Task: estimate the r2SCAN+rVV10 result for Mo2SeTe3 (P2/m).
Answer: average interlayer spacing 6.994 Å

Task: estimate the PET-OMAD-S (machine-learned potential) result for the (001) surface plane of Ca2PN3 (#64) (11.2 Å film).
Answer: surface energy σ 1.18 J m⁻²

Task: estimate the PBEsol+DMFT result for silver manganese zirconium sulfide (AgMnZrS4) (#74) (remark: not the ground state).
Answer: maximum long-time d-shell magnetic moment in the paramagnetic phase 4.138 μB and highest instantaneous on-site magnetic moment of the d electrons 4.250 μB

Task: estimate the HISS+SOC result for the (11-20) surface plane of Ba4SiGe (#166) (13.9 Å film).
Answer: IP 2.51 eV